Calculated properties

Within r²SCAN+rVV10, wz-GaN with a cation-site In concentration of 8.33% ((0001) film, ε_xx = ε_yy = +2%, single SQS cell (Ga₄₄In₄N₄₈)) is found to have a Q_Bader(Ga), mean of 1.66 e, a Q_Bader(In), mean of 1.58 e and a Q_Bader(N), mean of -1.65 e.
The reaction Cl* + H* → HCl(g) (recombinative desorption) at neighbouring atoms of two dimers in one row (Si-Cl and Si-H) on otherwise H-covered Si (001)-2×1 surface with +1.5% in-plane lattice strain (2.44 nm² simulation cell) was studied in r²SCAN+rVV10 (remark: not checked against measurements), where its reaction energy to the separated products equals 3.13 eV, its surface reaction energy excluding product desorption equals 2.93 eV and its E_des (product) equals 0.20 eV.
Within B2GP-PLYP-D3(BJ)//ωB97X-D3(BJ), gaseous Rh(OH)2 (name: dihydroxorhodium) (remark: not checked against measurements) is found to have an ionization energy without geometry relaxation of 9.34 eV, an EA_vert of 1.89 eV, an AEA of 2.06 eV and a vertical electron detachment energy of the anion of 2.25 eV.
the gas-phase abstraction Cu(iPr-amd) + OH → Cu(CH3CH(CH2)NC(CH3)NCH(CH3)CH3) + H2O (iPr-amd: N,N'-diisopropylacetamidinate) was studied in ωB97X-D3(BJ), where its C–H bond distance (reacting bond, first reactant) equals 1.10 angstrom, its MBO(C–H) for the reacting bond in the first reactant equals 0.97, its first reactant's Hirshfeld charge on copper equals 0.36 e and its Hirshfeld charge of the reaction-site C atom in the first reactant equals -0.13 e.